Computed values

formula, space group, method, HSE06 band gap including spin-orbit coupling [eV], VBM spin splitting (HSE06) [meV], linear spin-splitting coefficient at the valence band maximum (HSE06) [eV Å], Rashba contribution to the spin texture at the valence band edge (HSE06) [%], proportion of spin along one axis at the top of the valence band (HSE06 functional) [%], overall weight of one spin axis in the VB-edge spin texture with the HSE06 hybrid functional [%]
Ag2HgSnTe3S, Cm, HSE06 with spin-orbit coupling, 0.40, 129, 1.75, 50, 99, 82